| Formula | Space group | Case | Functional | Remark | Surface energy [J/m2] |
|---|---|---|---|---|---|
| (100)-oriented Sc3CAs surface | Cmcm | 5.3 Å slab | PBEsol | - | 1.9 |
| strontium palladium zinc germanide SrPdZnGe2 | I-4m2 | (100) surface plane, 6.4 Å slab | r²SCAN | - | 1.0 |
| magnesium lanthanum rhodium silicide MgLaRhSi2 | I-4m2 | (100) surface plane, 8.2 Å slab | PBEsol | - | 1.5 |
| barium palladium silicide BaPdSi | P213 | (001) surface plane, 13.3 Å slab | PBEsol | - | 1.0 |
| Ir6Zn5Ge | Cmmm | (010) surface, 6.4 Å film | r²SCAN+SOC | doubtful: it includes the strain energy of another functional's geometry | 1.9 |
| (010)-oriented Pb6Se5Te surface | C2/m | 13.1 Å slab | PBEsol | - | 0.4 |
| Y2InN | Cmcm | (001) surface, 12.0 Å film | HSE06 | doubtful: it includes the strain energy of another functional's geometry | 1.0 |
| (010)-oriented wolframite-type MgMoO4 surface | - | 11.4 Å slab | r²SCAN+D3(BJ)-ATM | - | 0.7 |
| indium aluminum antimonide In2AlSb3 | Pmmn | (100) surface plane, 10.0 Å slab | HSE06 | doubtful: it includes the strain energy of another functional's geometry | 0.3 |
| PtAg5 | P4/mmm | (110) surface, 6.0 Å film | MACE-MPA-0 (machine-learned potential) | - | 0.9 |
| Ba-Ag-Sn compound Ba3Ag2Sn2 | C2/m | (010) surface plane, 7.4 Å slab | r²SCAN | - | 0.7 |
| Nb4CrN5 | I4/m | (001) surface, 4.3 Å film | HSE06 | doubtful: it includes the strain energy of another functional's geometry | 1.2 |